At the LAK on r2SCAN geometries level, an O atom (bonded to 1 In and 3 Zn; to 1 In and 4 Zn without the defect; 3.60 Å from the defect) at interstitial H (charge -1; as a hydroxyl; nearest metals Zn at 2.4 Å, Zn at 2.5 Å, Zn at 2.5 Å, Zn at 2.5 Å and In at 3.1 Å) in non-crystalline In-Zn oxide of metal composition In:Zn = 1:2 (remark: such values missed their lab check; a learned potential made the glass; it may ionize in a larger cell; metals trap two of the electrons, and in HSE06 such forms are almost never as stable as charge +1; includes a lasting rearrangement of the glass) shows a quadrupole coupling C_Q of ¹⁷O of -1.99 MHz.

At the r²SCAN level, an O atom (bonded to 1 In, 2 Ga and 1 Zn; 2.41 Å from the defect) at an O vacancy with one H 2.1 Å away (charge -1; as H on metal; the missing O was bonded to 1 In and 2 Ga; the metals nearest to the vacant site are Ga at 1.6 Å, Ga at 1.6 Å, In at 2.3 Å, Ga at 3.5 Å and Ga at 3.8 Å) in a-InGaZnO (In:Ga:Zn = 2:3:1) (remark: such values missed their lab check; a learned potential made the glass; metals trap two of the electrons, and in HSE06 such forms are almost never as stable as charge +1; the sign means little, as η is near 1) shows a quadrupole coupling C_Q of ¹⁷O of -1.70 MHz and a field-gradient asymmetry η of 0.99.

According to HSE06 on r2SCAN geometries, an O atom (bonded to 1 In and 3 Zn; 3.53 Å from the defect) at an O vacancy (charge +2; the missing O was bonded to 1 In and 2 Zn; nearest metals In at 2.2 Å, Zn at 2.3 Å, Zn at 2.5 Å, In at 3.2 Å and In at 3.7 Å) in non-crystalline In-Zn oxide of metal composition In:Zn = 5:1 (remark: such values missed their lab check; a learned potential made the glass) has a quadrupole coupling C_Q of ¹⁷O of -3.34 MHz.

At the HSE06 on r2SCAN geometries level, an O atom (bonded to 3 In; 3.24 Å from the defect) at an O vacancy (charge 0; the missing O was bonded to 3 In and 1 Ga; nearest metals In at 1.6 Å, In at 2.0 Å, Ga at 2.4 Å, In at 2.4 Å and In at 3.7 Å) in non-crystalline In-Ga oxide of metal composition In:Ga = 1:1 (remark: such values missed their lab check; a learned potential made the glass) shows a quadrupole coupling C_Q of ¹⁷O of 5.48 MHz.

According to r2SCAN with semicore states, an O atom (bonded to 3 In and 1 Ga at 2.00 to 2.21 Å) in non-crystalline In-Ga oxide of metal composition In:Ga = 2:1 (defect-free, melt-quenched sample 7) (remark: such values missed their lab check; a learned potential made the glass) has a quadrupole coupling C_Q of ¹⁷O of -2.70 MHz.

According to r2SCAN with semicore states, an O atom (bonded to 3 In and 1 Zn at 2.03 to 2.23 Å) in a-InGaZnO (In:Ga:Zn = 10:1:1) (defect-free, melt-quenched sample 5) (remark: such values missed their lab check; a learned potential made the glass; the sign means little, as η is near 1) has a quadrupole coupling C_Q of ¹⁷O of 2.60 MHz.

According to HSE06 on r2SCAN geometries, an O atom (bonded to 2 In and 2 Zn; 3.05 Å from the defect) at interstitial H (charge -1; as H on metal; nearest metals Zn at 1.7 Å, Zn at 1.7 Å, Zn at 2.1 Å, In at 3.4 Å and Zn at 3.5 Å) in amorphous In-Zn oxide (In:Zn = 1:1) (remark: such values missed their lab check; a learned potential made the glass; usually not the lowest form at this charge; includes a lasting rearrangement of the glass; the sign means little, as η is near 1) has a quadrupole coupling C_Q of ¹⁷O of 2.08 MHz.

At the r²SCAN level, an O atom (bonded to 3 In; 2.46 Å from the defect) at an O vacancy (charge +2; the missing O was bonded to 3 In and 1 Ga; nearest metals In at 2.4 Å, In at 2.5 Å, In at 2.5 Å, Ga at 2.5 Å and Ga at 3.2 Å) in a-InGaZnO (In:Ga:Zn = 1:4:1) (remark: such values missed their lab check; a learned potential made the glass; includes a lasting rearrangement of the glass) shows a quadrupole coupling C_Q of ¹⁷O of 5.37 MHz and a field-gradient asymmetry η of 0.48.

At the r2SCAN with semicore states level, an O atom (bonded to 3 Ga at 1.84 to 1.90 Å) in a-InGaZnO (In:Ga:Zn = 1:2:1) (defect-free, melt-quenched sample 7) (remark: such values missed their lab check; a learned potential made the glass) shows a quadrupole coupling C_Q of ¹⁷O of 5.27 MHz.

According to LAK on r2SCAN geometries, an O atom (bonded to 4 Ga at 1.86 to 2.07 Å) in non-crystalline In-Ga oxide of metal composition In:Ga = 1:5 (defect-free, melt-quenched sample 6) (remark: such values missed their lab check; a learned potential made the glass) has a quadrupole coupling C_Q of ¹⁷O of -2.51 MHz.

At the HSE06 on r2SCAN geometries level, an O atom (bonded to 2 In and 2 Ga; 2.90 Å from the defect) at an O vacancy (charge +2; the missing O was bonded to 4 In; nearest metals In at 2.5 Å, In at 2.6 Å, In at 2.7 Å, In at 2.8 Å and Ga at 2.9 Å) in amorphous In-Ga oxide (In:Ga = 3:1) (remark: such values missed their lab check; a learned potential made the glass) shows a quadrupole coupling C_Q of ¹⁷O of 2.81 MHz.

At the LAK on r2SCAN geometries level, an O atom (bonded to 2 Ga and 1 Zn; 3.63 Å from the defect) at an O vacancy holding one H (charge +1; as H on metal; the missing O was bonded to 2 Ga and 1 Zn; nearest metals Ga at 1.7 Å, Zn at 2.0 Å, Ga at 2.5 Å, Ga at 2.8 Å and Ga at 3.2 Å) in amorphous Ga-Zn oxide (Ga:Zn = 5:1) (remark: such values missed their lab check; a learned potential made the glass) shows a quadrupole coupling C_Q of ¹⁷O of -4.10 MHz.

At the HSE06 on r2SCAN geometries level, an O atom (bonded to 1 In and 2 Ga; to 1 In and 3 Ga without the defect; 3.22 Å from the defect) at an O vacancy (charge 0; the missing O was bonded to 2 In and 1 Ga; nearest metals In at 1.6 Å, Ga at 1.8 Å, In at 2.7 Å, Ga at 3.0 Å and Ga at 3.3 Å) in amorphous In-Ga oxide (In:Ga = 1:2) (remark: such values missed their lab check; a learned potential made the glass) shows a quadrupole coupling C_Q of ¹⁷O of -2.71 MHz.

At the HSE06 on r2SCAN geometries level, an O atom (bonded to 2 Ga and 1 Zn; 2.96 Å from the defect) at an O vacancy (charge 0; the missing O was bonded to 2 Ga and 1 Zn; nearest metals Zn at 1.4 Å, Ga at 1.7 Å, Ga at 3.0 Å, Ga at 3.1 Å and Ga at 3.4 Å) in amorphous Ga-Zn oxide (Ga:Zn = 1:1) (remark: such values missed their lab check; a learned potential made the glass) shows a quadrupole coupling C_Q of ¹⁷O of 5.98 MHz.

At the r²SCAN level, an O atom (bonded to 4 In; 3.77 Å from the defect) at an O vacancy holding one H (charge +1; as H on metal; the missing O was bonded to 1 In and 2 Zn; nearest metals Zn at 1.9 Å, In at 1.9 Å, Zn at 2.4 Å, In at 3.4 Å and In at 3.5 Å) in amorphous In-Zn oxide (In:Zn = 2:1) (remark: such values missed their lab check; a learned potential made the glass) shows a quadrupole coupling C_Q of ¹⁷O of -2.61 MHz and a field-gradient asymmetry η of 0.21.

At the r²SCAN level, an O atom (bonded to 4 Zn; 3.17 Å from the defect) at interstitial H (charge -1; as a hydroxyl; nearest metals Zn at 2.5 Å, Ga at 2.5 Å, Zn at 2.6 Å, Zn at 2.7 Å and Zn at 3.0 Å) in non-crystalline Ga-Zn oxide of metal composition Ga:Zn = 1:2 (remark: such values missed their lab check; a learned potential made the glass; metals trap two of the electrons, and in HSE06 such forms are almost never as stable as charge +1; includes a lasting rearrangement of the glass) shows a quadrupole coupling C_Q of ¹⁷O of 1.91 MHz and a field-gradient asymmetry η of 0.39.